diamond-cubic Ge [Fd-3m], Ga on Ge's site next to a vacancy of Ge, at the measured lattice, charge -2, spin 1/2, about Cs symmetry, nucleus: Ge with 4 Ge at 2.45 to 2.47 Å, 4.3 Å from the atom with the most spin, mean of 2 alike by PBEsol on HSE06 geometries (remark: probably depends on the cell's size; sensitive to the k-mesh; the isotropic part lacks core polarization) → isotropic ⁷³Ge hyperfine coupling a -5.24 MHz, axial ⁷³Ge hyperfine coupling b (A∥ = a + 2b) -1.70 MHz
rutile germania [P4_2/mnm], gallium at the germanium position paired with gallium at the germanium position (Ga_{Ge}–Ga_{Ge}), charge 0, spin 1, about Cs symmetry, nucleus: Ge with 6 O at 1.82 to 1.93 Å, 1.93 Å from the atom with the most spin by PBEsol on HSE06 geometries (remark: not a gapped ground state in this method; the isotropic part lacks core polarization) → isotropic ⁷³Ge hyperfine coupling a 4.92 MHz, axial ⁷³Ge hyperfine coupling b (A∥ = a + 2b) 0.09 MHz